Calculated properties

Q: What does r²SCAN on r²SCAN+rVV10 geometries give for a surface O atom (bonded to Ru, and to C of the adsorbate; 1.0 Å above the adsorbate-free surface's top heavy atom) beside intact adsorbed 1,3-dimethylimidazol-2-ylidene on O-precovered Ru(0001) (0.25 ML, hcp sites, 2×2) (coverage 0.99 × 10¹⁴ cm⁻²) (remark: a bond of the surface opens)?
A: The ground-state partial charge on O from Bader analysis is -1.17 e and the Bader charge of O with the core hole (hole charge included) is -0.73 e.

Task: estimate the DD-PBE0 + transition-state theory with r²SCAN prefactors result for an O vacancy holding one H in amorphous Ga2O3 (mean over sites) (remark: a learned potential made the glass; not checked against measurements).
Answer: order of magnitude (log10) of the per-second rate of the lowest-barrier H hop among the metals at 100 °C, charge state +1 -8.8, order of magnitude (log10) of the per-second rate of the lowest-barrier H hop among the metals at 250 °C, charge state +1 -2.4 and order of magnitude (log10) of the per-second rate of the lowest-barrier H hop among the metals at 400 °C, charge state +1 1.1

Task: estimate the ωB97M-V//r²SCAN+rVV10 result for C2F6 on α-cristobalite SiO2(101) with 4.9 single silanols per nm² (adsorbed as the whole molecule, 0.61 per square nanometre) (remark: the same calculation in r2SCAN+rVV10 missed its lab check).
Answer: energy of adsorption, negative when adsorption is favorable -0.31 eV

Task: estimate the scalar-relativistic LDA result for a single gas-phase pair of neutral Al and Sb atoms (lowest-energy state found, zero impact parameter, as a function of c.m. collision energy) (remark: not checked against measurements; the basis may hold a barely bound electron too tightly).
Answer: minimum approach distance at an energy of 3000 eV 0.364 Å

Task: estimate the HSE result for Fe_Al in aluminum nitride (AlN) (global-minimum configuration found for each charge state) (remark: not checked against measurements).
Answer: relaxation volume in charge state -1 with the Fermi level at the valence band maximum 5.1 Å³, ΔV_rel (q = -1, E_F = E_C) -1.8 Å³, strain derivative of the defect formation energy, dE_f/dε, for biaxial tension in the (001) plane, q = -1, E_F at the VBM -209 meV/% and slope of defect formation energy vs. tensile strain, uniaxial stress along [100], charge -1, Fermi level at the valence band edge -74 meV/%

Task: estimate the HISS result for amorphous indium gallium oxide (1:2 In:Ga) with one O replaced by N (avg. over sites) (remark: a learned potential made the glass; not checked against measurements, and a related check on crystals missed; a single hole may be bound too weakly).
Answer: E_c − ε(+1/0) 1.48 eV, E_c − ε(0/−1) 1.44 eV, ε(+1/0) − E_v 2.41 eV and ε(0/−1) − E_v 2.45 eV

Q: What does r²SCAN ΔSCF on r²SCAN+rVV10 geometries give for a C atom (in CH3Ga; bonded to 3 H and Ga) of reacted GaMe3 (split into CH3Ga (on Co) and 2 × CH3 (on Co)) on bare Co(0001) (coverage 1.19 per nm²) (remark: its lab check passed, but had no case like this; other products may be lower; the hole is probably overscreened in this small cell)?
A: The C 1s BE (vs. E_F, one-point calibration to experiment) is 283.96 eV.

Q: What does HSE give for In on Si's site next to interstitial Si in diamond cubic Si (space group Fd-3m) (charge 0, spin 1/2, about Cs symmetry, nucleus: Si with 6 Si at 2.46 to 2.80 Å and 1 In at 2.52 Å, part of the defect and with the most spin) (remark: probably depends on the cell's size; the isotropic part lacks core polarization)?
A: The ²⁹Si Fermi contact term is -28.5 MHz and the anisotropic HF interaction constant b for ²⁹Si (defined by A∥ = a + 2b) is -19.8 MHz.

Q: What does r²SCAN give for cubic rocksalt (B1) Al0.67Sc0.33N with 8.33% boron substitution on the cation sublattice (relaxed lattice parameters and positions (zero stress), one Al28Sc16B4N48 SQS, no configurational averaging) (remark: the same calculation in HSE06 missed its lab check)?
A: The theoretical energy band gap (counting any defect levels) is 2.02 eV.

Q: What does r²SCAN give for P_O in monoclinic hafnia (space group P21/c) (O site type: 3 × Hf at mean 2.08 Å, spin polarization 0 μB at q = +7 and 1 μB at q = +6) (remark: it has rearranged away from the named sites; one charge is never the lowest (negative U); an unsure charge correction; such values missed their lab check)?
A: The relaxation energy in charge state +7, from the equilibrium geometry of charge state +6 is 2.27 eV, the dimensionless Huang–Rhys coupling constant S for the defect relaxing in charge state +7 from its charge +6 geometry is 61, the effective phonon energy ħΩ in charge state +7, along the +7/+6 configuration coordinate is 34 meV, the relaxation energy in charge state +6, from the equilibrium geometry of charge state +7 is 1.47 eV, the dimensionless Huang–Rhys coupling constant S for the defect relaxing in charge state +6 from its charge +7 geometry is 34 and the effective phonon energy ħΩ in charge state +6, along the +7/+6 configuration coordinate is 39 meV.

Q: What does LAK on r²SCAN geometries give for an O atom (bonded to 1 In, 1 Ga and 1 Zn; 2.50 Å from the defect) at interstitial H (charge +1; as a hydroxyl; nearest metals Ga at 2.4 Å, Zn at 2.5 Å, Ga at 2.5 Å, Ga at 2.8 Å and In at 2.9 Å) in non-crystalline In–Ga–Zn oxide with [In]:[Ga]:[Zn] = 2:2:1 (remark: such values missed their lab check; a learned potential made the glass; includes a lasting rearrangement of the glass)?
A: The NQCC C_Q for ¹⁷O is 4.20 MHz.

Task: estimate the B2GP-PLYP-D3(BJ)//ωB97X-D3(BJ) result for the gas-phase ion-pair formation e⁻ + HfH(NMe2)2 → HfH(NMe2)⁺ + NMe2⁻ + e⁻ (remark: not checked against measurements).
Answer: thermochemical reaction threshold ΔE(0 K) 9.83 eV

Q: What does r²SCAN give for cubic rocksalt (B1) ZnO with 8.33% strontium substitution on the cation sublattice (relaxed lattice parameters and positions (zero stress), one Zn44Sr4O48 SQS, no configurational averaging) (remark: the same calculation in r2SCAN+rVV10 missed its lab check)?
A: The energy above the wurtzite phase is 199.0 meV per formula unit.

Q: What does r²SCAN+rVV10 on rev-vdW-DF2 geometries give for Ir/1H-NbS2 monolayer with one upper-face S monovacancy (one Ir atom, no substrate) (remark: this method missed its lab check; noisy, as this method makes the sheet falsely magnetic)?
A: The adsorption energy at the most stable site, relative to the isolated atom (positive = bound) is 6.39 eV, the saddle-point energy for permeation relative to the free atom is -4.37 eV, the ΔE_min (ref. adatom on pristine sheet) is -1.11 eV and the relative energy of the pass-through transition state (zero: adatom on pristine sheet) is 0.90 eV.

Q: What does ωB97X-D3(BJ) give for the transition state of the gas-phase reaction Mo(N(CH3)2)4 + SiH3NHSiH3 → Mo(N(SiH3)2)(N(CH3)2)3 + HN(CH3)2 (singlet path; second reactant: a molecular model of an imide bridge; surface modeled: silicon nitride)?
A: The unsigned imaginary frequency ν_i is 1091 cm⁻¹ and the Hirshfeld charge of the first reactant fragment is 0.26 e.

Task: estimate the HSE06 on r²SCAN+rVV10 geometries result for an anti-aligned PtS2 bilayer in the AbC AcB registry (stacking listed bottom to top, anions in uppercase) (remark: not checked against measurements).
Answer: interlayer electrostatic potential difference (top minus bottom, averaged over each layer's atoms) 86.8 mV